hybrid DFT (HSE06) gives BaLaFe$_2$O$_6$ (space group Fm$\bar{3}$m, cubic) a highest Fe on-site moment magnitude within atom-centered spheres of 3.78 Bohr magnetons and a highest O on-site moment magnitude within atom-centered spheres of 0.12 Bohr magnetons.